DFT results

DFT-r2SCAN run on Fe8N (I4/mmm), (101) surface, 16.5 Å film finished: γ_surf = 2.53 J m-2
DFT-PBEsol run on tetragonal AuZr (P4/nmm), (1 0 1) surface, 12.2 Å thick layer finished: γ_surf = 2.07 J m-2